Calculated properties

r²SCAN on HSE06 geometries predicts that Ga on Si's site next to N on O's site in alpha-quartz SiO2 (space group P3221) (charge +1, spin 1/2, about C1 symmetry, nucleus: O with 2 Si at 1.59 to 1.63 Å, 2.72 Å from the atom with the most spin) has a CQ(¹⁷O) of -5.07 MHz and a net spin within the atom's Voronoi cell of 0.025 electrons.
PBEsol on HSE06 geometries predicts that P at the O position (P_O) in monoclinic hafnia (charge 0, spin 1/2, on the O site with 3 Hf at a mean 2.08 Å, about C1 symmetry, nucleus: O with 3 Hf at 2.06 to 2.17 Å, 2.59 Å from the atom with the most spin) (remark: this charge is never the stable one; the sign means little, as η is near 1) has a CQ(¹⁷O) of 0.97 MHz.